compound & system & theory & remark & min E$_{seg}$ vs. interstitial solute in bulk Au (E$_{seg}$ < 0: segregation favored) [eV] \\
\hline
H at the fcc Au Σ5 (310)[001] symmetric tilt GB & area per solute atom of 0.54 nm² & r²SCAN & this method missed its lab check & -0.38 \\